Simulation summary

Cs2MoF6 (space group P-3m1), substitutional Ba impurity at the Cs site, 1 out of 6 by r²SCAN+D3(BJ) -> total magnetic moment per cell 7 μB
YGaGe (space group P3m1), (11-20) slab, 6.2 Å thick film by DFT (r2SCAN) (remark: doubtful: the cells may differ in a second way, such as a distortion that only some of them made, so their differences needn't come from the stated change) -> specific surface energy 1.01 J m-2